Computed values

The reaction O-GeI3* + H → O-GeI2* + HI (ligand's removal by a hydrogen atom; following O-H* + GeI4 → O-GeI3* + HI; the grafted Ge is bonded to one O of the surface) on hydroxylated α-cristobalite SiO2(101) (single silanols, 4.9 OH/nm²) (cell area 1.63 nm²) was studied in r2SCAN+rVV10, where its calculated thin-slab band gap with surface states for the starting surface equals 3.12 eV and its calculated band gap of the thin slab after the reaction step (surface states included, any gas-phase product removed) equals 1.18 eV.
The etch step (*Ge)(*Si)SiCl2 + Cl2(g) → (*Ge)SiCl3 + *SiCl (Cl2 breaking the Si-Si back bond; once the site has reacted with 1 Cl2; Ge in place of one of the site's Si neighbours) on Si(100)(2×1) with two Cl atoms per dimer (one on each Si) (cell area 1.18 nm²) was studied in HSE06-D3(BJ)//r2SCAN+rVV10 (remark: includes the strain of a crowded layer; its k-points omit Γ, so the gap may be too wide), where its calculated electronic band gap of the thin slab prior to the step, with surface states included equals 1.93 eV, its slab valence band maximum (VBM) including surface states, relative to vacuum, before reaction equals -6.38 eV, its slab LUMO energy vs. vacuum before the reaction step equals -4.45 eV, its calculated band gap E_g of the thin slab after reaction (surface states included, any gas-phase product removed) equals 2.09 eV, its E_HOMO − E_vac of the slab (after the step, any gaseous product desorbed) equals -6.50 eV and its bottom of the slab's unoccupied states relative to vacuum at the end of the step, with any evolved gas removed equals -4.41 eV.
The reaction Al-N-H* + TaCl5 → Al-N-TaCl4* + HCl (next cycle's ligand exchange; following N-H* + AlMe3 → N-AlMe2* + CH4 and then N-AlMe2* + NH3 → N-AlMe(NH2)* + CH4 and then N-AlMe(NH2)* + NH3 → N-Al(NH2)2* + CH4; the grafted Al is bonded to one N and two NH2 of the surface) on (0001)-oriented beta-Si3N4 with surface concentrations of 6.0 NH2/nm2 and 6.0 NH/nm2 (cell area 1.50 nm²) was studied in HSE06-D3(BJ)//r2SCAN+rVV10, where its calculated thin-slab band gap with surface states for the starting surface equals 4.17 eV, its highest occupied orbital energy E_HOMO of the unreacted slab (vacuum level at zero) equals -5.02 eV, its energy of the slab's lowest unoccupied state relative to the vacuum level before reaction equals -0.85 eV, its calculated band gap of the thin slab after the reaction step (surface states included, any gas-phase product removed) equals 2.98 eV, its energy of the slab's highest occupied state with respect to vacuum after reaction and desorption of any gaseous byproduct equals -6.35 eV and its position of the reacted slab's lowest empty electronic state relative to E_vac after release of any product gas equals -3.37 eV.
Within HSE06-D3(BJ)//r2SCAN+rVV10, the etch step (*N)2(*NH)GaF → the surface without it + GaF(g) (GaF leaving; once the site has reacted with 1 HF) on pristine GaN(10-10) (cell area 0.99 nm²) is found to have a calculated electronic band gap of the thin slab prior to the step, with surface states included of 2.89 eV, a slab valence band maximum (VBM) including surface states, relative to vacuum, before reaction of -6.82 eV, a slab LUMO energy vs. vacuum before the reaction step of -3.93 eV, a calculated band gap E_g of the thin slab after reaction (surface states included, any gas-phase product removed) of 1.06 eV, an E_HOMO − E_vac of the slab (after the step, any gaseous product desorbed) of -5.80 eV and a bottom of the slab's unoccupied states relative to vacuum at the end of the step, with any evolved gas removed of -4.75 eV.
Within HSE06-D3(BJ)//r2SCAN+rVV10, the etch step (*Ge)GeF3 + H2O(g) → *GeH + GeF3(OH)(g) (H2O breaking the last Ge-Ge back bond; once the site has reacted with 2 F2) on Ge(100)(2×1) with two F atoms per dimer (one on each Ge) (cell area 1.28 nm²) (remark: its k-points omit Γ, so the gap may be too wide) is found to have a calculated electronic band gap of the thin slab prior to the step, with surface states included of 1.82 eV, a slab valence band maximum (VBM) including surface states, relative to vacuum, before reaction of -7.82 eV and a slab LUMO energy vs. vacuum before the reaction step of -5.99 eV.
Within HSE06-D3(BJ)//r2SCAN+rVV10, the etch step *AsH2 + *AsH → *As + AsH3(g) (AsH3 forming from AsH2 and a neighbouring AsH; once the site has reacted with 3 HBr) on pristine In0.5Ga0.5As(110) (cell area 1.46 nm²) (remark: its k-points omit Γ, so the gap may be too wide; the alloy is an ordered stand-in) is found to have a calculated electronic gap of the thin slab model at the TS geometry, counting surface states of 1.87 eV.
The etch step (*Si)2SiCl2 + HCl(g) → (*Si)SiCl3 + *SiH (HCl breaking the Si-Si back bond; once the site has reacted with 1 HCl) on Si0.5Ge0.5(100)-2×1 with one Cl saturating the dangling bond of each dimer atom (reactant geometry at Si: r(Si–Cl) = 2.06, 2.07 Å and r(Si–Si) = 2.36, 2.38 Å, scissile bond 2.38 Å, A_cell = 1.22 nm²) was studied in r2SCAN+rVV10 (remark: includes the strain of a crowded layer; its k-points omit Γ, so the gap may be too wide; one random arrangement of the alloy; other bonds change too), where its calculated electronic gap of the thin slab model at the TS geometry, counting surface states equals 1.43 eV.
Within HSE06-D3(BJ)//r2SCAN+rVV10, the reaction O-H* + O-Zn(OH)* → (O)2Zn* + H2O (condensation; following O-H* + ZnMe2 → O-ZnMe* + CH4 and then O-ZnMe* + H2O → O-Zn(OH)* + CH4; the grafted Zn is bonded to one O and two OH of the surface) on hydroxylated α-Al2O3(0001), with 15.3 bridging OH per nm² (1.37 nm² cell) is found to have a calculated thin-slab band gap with surface states for the starting surface of 5.82 eV, a highest occupied orbital energy E_HOMO of the unreacted slab (vacuum level at zero) of -6.95 eV, an energy of the slab's lowest unoccupied state relative to the vacuum level before reaction of -1.13 eV, a calculated E_gap (thin slab, incl. surface states, TS) of 4.97 eV, a calculated band gap of the thin slab after the reaction step (surface states included, any gas-phase product removed) of 3.54 eV and an energy of the slab's highest occupied state with respect to vacuum after reaction and desorption of any gaseous byproduct of -6.29 eV.
Within r2SCAN+rVV10, a neutral Sb atom on N's site in H-covered AlN(000-1) (H on three top atoms in four, 1.00 nm² cell) (remark: includes a rearrangement of the surface; its k-points omit Γ, so the gap may be too wide) is found to have a calculated gap of the thin slab with its surface states (with Sb in the top atomic layer (a covered site)) of 2.85 eV and a calculated gap of the thin slab with its surface states (with Sb in the top atomic layer (a threefold site)) of 3.37 eV.
The etch step SOCl2(g) → Cl (on 1 Al) + SOCl (on 1 Al and 1 N), with the surface's Al-N formed, and Al-N parted (SOCl2 breaking its S-Cl bond) on pristine AlN(10-10) (cell area 0.93 nm²) was studied in HSE06-D3(BJ)//r2SCAN+rVV10 (remark: a lower product lies off this path; crowded by its periodic images), where its calculated thin-slab energy gap with the products still on the surface, taking surface states into account equals 3.88 eV.
The reaction NH3(g) → NH2* + H* (dissociative adsorption; NH2 goes to the Al atom and H to the As atom) at two bonded surface atoms (bare Al and bare As) on clean AlAs(110) surface (cell area 1.36 nm²) was studied in r2SCAN+rVV10 (remark: its k-points omit Γ, so the gap may be too wide), where its calculated thin-slab band gap with surface states for the starting surface equals 1.85 eV, its calculated E_gap (thin slab, incl. surface states, TS) equals 1.91 eV and its calculated E_LUMO − E_HOMO of the thin slab with the products on the surface (surface states counted) equals 1.93 eV.
The etch step *PH2 + *PH → *P + PH3(g) (PH3 forming from PH2 and a neighbouring PH; once the site has reacted with 3 HBr) on pristine GaP(110) (cell area 1.25 nm²) was studied in HSE06-D3(BJ)//r2SCAN+rVV10 (remark: its k-points omit Γ, so the gap may be too wide), where its calculated electronic gap of the thin slab model at the TS geometry, counting surface states equals 2.11 eV.